Relaxed structures from a DFT study of the reaction Si2Cl6* → SiCl2SiCl3* + Cl* on Si-terminated CoSi2(111) precovered with 1.8 PF3 per nm²

They can include metastable forms and reference structures, such as a clean host or a free molecule. Learned potentials proposed many of the starting structures, and made any amorphous part.

A slab (Co36F6P2Si72), relaxed in rev-vdW-DF2 with the first 54 atoms held:
116
Lattice="11.3475 0 0 -5.6737 9.8272 0 0 0 30" pbc="T T F"
Si 0 2.184 6
Si 3.783 2.184 6
Si 7.565 2.184 6
Si -1.891 5.46 6
Si 1.891 5.46 6
Si 5.674 5.46 6
Si -3.782 8.735 6
Si 0 8.735 6
Si 3.783 8.735 6
Co 1.891 1.092 6.772
Co 5.674 1.092 6.772
Co 9.456 1.092 6.772
Co 0 4.368 6.772
Co 3.783 4.368 6.772
Co 7.565 4.368 6.772
Co -1.891 7.643 6.772
Co 1.891 7.643 6.772
Co 5.674 7.643 6.772
Si 0 0 7.544
Si 3.783 0 7.544
Si 7.565 0 7.544
Si -1.891 3.276 7.544
Si 1.891 3.276 7.544
Si 5.674 3.276 7.544
Si -3.783 6.552 7.544
Si 0 6.552 7.544
Si 3.783 6.552 7.544
Si 1.891 1.092 9.088
Si 5.674 1.092 9.088
Si 9.456 1.092 9.088
Si 0 4.368 9.088
Si 3.783 4.368 9.088
Si 7.565 4.368 9.088
Si -1.891 7.643 9.088
Si 1.891 7.643 9.088
Si 5.674 7.643 9.088
Co 0 0 9.861
Co 3.783 0 9.861
Co 7.565 0 9.861
Co -1.891 3.276 9.861
Co 1.891 3.276 9.861
Co 5.674 3.276 9.861
Co -3.783 6.552 9.861
Co 0 6.552 9.861
Co 3.783 6.552 9.861
Si 0 2.184 10.633
Si 3.783 2.184 10.633
Si 7.565 2.184 10.633
Si -1.891 5.46 10.633
Si 1.891 5.46 10.633
Si 5.674 5.46 10.633
Si -3.782 8.735 10.633
Si 0 8.735 10.633
Si 3.783 8.735 10.633
Si 7.579 0.018 12.187
Si -1.86 3.258 12.186
Si 1.903 3.269 12.174
Si 5.667 3.259 12.186
Si -0.008 6.531 12.187
Si 3.815 6.533 12.188
Si -3.771 6.566 12.186
Si -5.662 9.821 12.174
Si -1.877 9.819 12.174
Co 1.904 5.452 12.917
Co 0.014 8.728 12.916
Co 3.795 8.729 12.917
Co 0.036 2.163 12.961
Co 3.768 2.162 12.962
Co 7.576 2.211 12.963
Co -1.909 5.437 12.962
Co 5.712 5.438 12.962
Co -3.77 8.76 12.962
Si 5.681 1.086 13.694
Si 9.466 1.087 13.696
Si 0.009 4.362 13.695
Si 3.789 4.362 13.694
Si -1.882 7.641 13.694
Si 1.899 7.639 13.681
Si 5.682 7.641 13.694
Si 1.897 1.089 13.762
Si 7.571 4.364 13.789
Si 1.891 5.487 15.206
Si 0.024 8.722 15.205
Si 3.759 8.722 15.206
Si 0.05 2.155 15.263
Si 3.73 2.156 15.265
Si 7.564 2.206 15.275
Si 5.693 5.449 15.274
Si -1.91 5.45 15.275
Si -3.784 8.795 15.265
Co 5.671 1.094 15.991
Co 9.455 1.093 15.993
Co -0.001 4.369 15.992
Co 3.781 4.369 15.992
Co -1.894 7.646 15.99
Co 1.89 7.645 16
Co 5.673 7.645 15.991
Co 1.888 1.094 16.393
Co 7.563 4.37 16.394
Si -1.804 3.226 16.647
Si 5.58 3.224 16.646
Si -3.784 6.66 16.645
Si 1.888 3.395 16.668
Si 0.004 6.559 16.672
Si 3.772 6.558 16.674
Si -1.794 9.771 16.668
Si 1.887 9.821 16.672
Si 5.569 9.77 16.668
P 1.886 1.096 18.46
P 7.557 4.376 18.464
F 0.702 1.779 19.256
F 3.069 1.78 19.257
F 7.558 3.01 19.259
F -2.607 5.062 19.256
F 6.372 5.06 19.255
F -3.788 9.557 19.256
